crystal & symmetry & system & method & result \\
\hline
NaKCs6S4 & I-42m & - & BEEF-vdW & theoretical VBM–CBM gap 1.64 eV \\
Al5Ag3 & Cm & (010) face, 7.3 Å thick film & DFT (LDA) & theoretical VBM–CBM gap 0.00 eV \\
HfAg2Rb2S4 & C222 & Nb_Hf, sublattice concentration 1/4 & OFR2 & total magnetization of the cell 0.948 Bohr magnetons; highest spin moment of any atom 0.562 Bohr magnetons \\
MnSb2 & Pa-3 & (111) face, 3.7 Å thick film & hybrid DFT (HSE06) & theoretical VBM–CBM gap 0.00 eV \\
Pd2RbCs3Se4 & Cm & - & DFT (r2SCAN) & formation energy from the elements -1.06 eV atom⁻¹ \\
ZnAg2F5 & Cmcm & (001) face, 10.6 Å thick film & hybrid DFT (HSE06) & work function φ 7.52 eV \\
PdNi3 & R-3m & (11-20) surface, 5.1 Å film & DFT (LDA) & electronic density of states near the Fermi level (within about 0.2 eV) 1.952 states/eV per atom; spin polarization near the Fermi level -83.90 %; highest spin moment of any atom 0.828 Bohr magnetons \\
PdPtTe2Se2 & Pc & (010) face, 6.5 Å thick film & DFT (r2SCAN) & surface energy 0.16 J/m^2 \\